{"formula": "3C-SiC", "sg": "F-43m", "case": "Ca on C's site, charge +3, 1 unpaired electron, Ca relaxed off the site", "xc": "DFT-HSE06", "remark": "from a small supercell, whose images affect the defect strongly", "distance from Ca to Si (the 2 nearest Si among the neighbors of Ca and of its starting site) [Å]": 2.41, "stretching force constant between Ca and Si (the 2 nearest Si among the neighbors of Ca and of its starting site) [eV/Å²]": 12.0, "distance from Ca to C (the 4 nearest C among the neighbors of Ca and of its starting site) [Å]": 2.53, "stretching force constant between Ca and C (the 4 nearest C among the neighbors of Ca and of its starting site) [eV/Å²]": 2.0, "distance from Ca to Si (the 3rd to 4th nearest Si among the neighbors of Ca and of its starting site) [Å]": 2.72, "stretching force constant between Ca and Si (the 3rd to 4th nearest Si among the neighbors of Ca and of its starting site) [eV/Å²]": 6.3}